First-principles data

Mg3Ti2O7 in Cmc21, (110) surface by r2SCAN meta-GGA -> ionization potential 6.73 eV
tetragonal Ti2ZrHfP2 in I4mm by r2SCAN, from the optical spectrum -> Drude plasma frequency 3.71 eV
monoclinic SnZrSe4 in P2/m by r2SCAN meta-GGA -> shear modulus G 13 GPa, modulus of elasticity 33 GPa
TiRh2Be in Fm-3m by r2SCAN meta-GGA -> shear modulus G 108 GPa, modulus of elasticity 279 GPa
orthorhombic RuCoMn6 in Cmmm, (131) surface by r2SCAN meta-GGA -> surface energy per unit area 2.21 J/m2
monoclinic V3CaO8 in P21/m by PBEsol+U -> static dielectric constant 25.7
orthorhombic CuTi2Ge4 in Cmcm, (061) surface by r2SCAN meta-GGA -> work function 4.60 eV
defect chalcopyrite In2CdTe4 by HSE06 with spin-orbit coupling where it matters, over all directions -> effective mass of electrons 0.14 mₑ; vs expt.: electron mass 0.15 m_e (approximate, thermoelectric power)